Simulation summary

Within harmonic transition-state theory on optB88-vdW//rev-vdW-DF2, the reaction Ru(C2H5)Cp(CO)2* + O* → Ru(C2H5)Cp(CO)* + CO2* on Ru(0001) precovered with 5.0 O per nm² (periodic surface cell of 1.59 square nanometres) (remark: the same calculation in rev-vdW-DF2 missed its lab check on clean surfaces' barriers; the barrier may be too low, as DFT didn't follow the whole path; DFT didn't follow the whole path; may be too fast, as any rise to the separated fragments isn't counted) is found to have a log10 of the forward rate constant in s⁻¹ (200 °C, per site at unit coverages) of -3.2, a log10 of the forward rate constant in s⁻¹ (300 °C, per site at unit coverages) of -0.5 and a log10 of the forward rate constant in s⁻¹ (400 °C, per site at unit coverages) of 1.4.